{"compound": "Y2CoGa3", "space_group": "Cm", "method": "r2SCAN meta-GGA", "electronic DOS in a window of about ±0.2 eV centered on the Fermi energy [states/eV per atom]": 0.666, "isotropically averaged Drude plasma energy [eV]": 3.397, "ρ0λ averaged over transport directions [10⁻¹⁶ Ω m²]": 16.04}
{"compound": "monoclinic CrAu5", "space_group": "C2/m", "method": "HSE06 hybrid DFT", "remark": "not the ground state", "computed bandgap [eV]": 0.00}